Simulation summary

Within r²SCAN, V_Ir^× in monoclinic La6Ir3Pt in P21/m, monoclinic (Ir-rich conditions) is found to have a formation energy of 1.7 eV.
Within r²SCAN+rVV10, L12 ScPt3 (221) in Pm-3m, cubic is found to have a surface formation energy of 2.5 J/m².
Within r²SCAN+rVV10, triclinic PtIn7Se20 in P1, triclinic is found to have a maximum atomic magnetic moment μ_max of 0.32 Bohr magnetons, a magnetic polarization J of 0.00 T and a lowest energy among non-FM spin configurations, referenced to FM of -4 meV per magnetic atom.
tetragonal AgMg2GaSe4 (110) in I-42m, tetragonal was studied in r²SCAN+rVV10, where its surface formation energy equals 0.6 J/m².
The (101) surface of La2Ir3Sn5 in Ibam was studied in r²SCAN (remark: on (101), O next to La, H to Ir and La), where its H2O dissociation barrier relative to the adsorbed molecule at the r2SCAN level equals 0.61 eV, its r2SCAN dissociative adsorption energy of H2O (adjacent fragments) equals -0.80 eV and its transition-state (TS) energy for H2O splitting at the r2SCAN level equals -0.206 eV.
The (010) surface of Hf2Zr3N4 in C2/m was studied in RPBE, where its RPBE ΔE_ads(*C) equals -0.28 eV, its RPBE ΔE_ads(*O) equals -2.38 eV and its DFT-RPBE ΔΔE_ads(C − O) equals 2.10 eV.
Within r²SCAN, eta-Ta2N3 (201) is found to have a surface formation energy of 2.1 J/m².
Within r²SCAN, orthorhombic CaRuO3 in Pnma, orthorhombic is found to have a G-modulus of 83 GPa and a Young's modulus (Y) of 219 GPa.
scheelite-type BaMoO4 (101) in I41/a, tetragonal was studied in r²SCAN+U+rVV10, where its surface formation energy equals 0.7 J/m².
Within r²SCAN+rVV10, RbYCdS3 in Cmcm is found to have a lowest hole effective mass in any crystal direction of 0.77 m_0, a largest principal effective mass of holes of 3.68 m_0, an energy separation between the VBM and the opposite-spin valence band edge of 0.00 eV and a splitting between the top two valence bands at the VBM of 0.04 eV.
fluorite-type NbH2 was studied in r²SCAN, where its bulk modulus equals 187 GPa.
Within r²SCAN, orthorhombic Ba3Hg8Sn3 in Immm, orthorhombic is found to have a net magnetization of 0.0 Bohr magnetons per atom.
Within the study of doping limits (r²SCAN, against HSE06's band edges), Sr2La2O5 in Cmce is found to have a depth of the n-type pinning level below the bottom of the conduction band of 0.73 eV and a p-type doping limit above the VBM of 1.42 eV.
Within r²SCAN, tetragonal YUPd6 in P4/mmm, tetragonal is found to have a density of 11.55 g/cc, a ΔE vs. competing phases of -6 meV per atom, a cohesion energy of 5.07 eV atom⁻¹ and an electronic DOS g(EF) of 0.31 per eV per atom.
triclinic CrSb3C8N8H20F24 in P1, triclinic was studied in r²SCAN+rVV10 (remark: the magnetic order is undecided), where its net magnetization equals 0.0 Bohr magnetons per atom.
Al2SeO6 in Pnnm was studied in HSE06, where its average volume per atom equals 9 Å^3/atom.
Within the study of a defect (r²SCAN+rVV10, against HSE06's band edges), H_i in trigonal ZrSe2 in P-3m1, trigonal is found to have a formation energy of the defect with the Fermi level at mid-gap, under growth conditions that favour it of 1.28 eV.
monoclinic Hf3CuGa3 in C2/m, monoclinic was studied in r²SCAN+rVV10, where its ΔHf equals -0.5 eV atom⁻¹.
As measured, ZnS (F-43m) has a density of 4.09 g/cm³ (β, 300 K) and a cohesive energy of 609 kJ/mol (zinc blende). sphalerite (ZnS) was studied in r²SCAN, where its density equals 4.13 g/cc and its cohesion energy equals 3.18 eV atom⁻¹.
Within r²SCAN, V4GaC3 in P63/mmc is found to have a density of 6.22 g/cc, a ΔE vs. competing phases of 0 meV per atom, a cohesion energy of 6.15 eV atom⁻¹ and an electronic DOS g(EF) of 0.36 per eV per atom.
Ag_i in tetragonal ordered Mg0.5Hg0.5SiAs2 in I-4, tetragonal was studied in the study of a defect (r²SCAN, against HSE06's band edges), where its formation energy of the defect with the Fermi level at mid-gap, under growth conditions that favour it equals 1.47 eV and its formation energy of the interstitial with the Fermi level at midgap, referenced to the pure element equals 1.47 eV.
monoclinic Zr15GaSi16 in C2, monoclinic was studied in LDA, where its G-modulus equals 79 GPa and its Young's modulus (Y) equals 201 GPa.
rhombohedral Sr3Ga2O6 in R3, rhombohedral was studied in r²SCAN, where its net magnetization equals 0.0 Bohr magnetons per atom.
rhombohedral Sc7In24SbS48 in R3, rhombohedral was studied in r²SCANh, where its net magnetization equals 0.0 Bohr magnetons per atom.